Co$_2$NiPtGe$_2$Si$_2$ (I4mm, tetragonal) | MACE-MPA-0 (machine-learned potential) | formation energy per atom: -0.3 eV/atom
In$_3$AlN$_4$ (R$\bar{3}$m, rhombohedral) | r2SCAN | volume per atom: 12 Å³/atom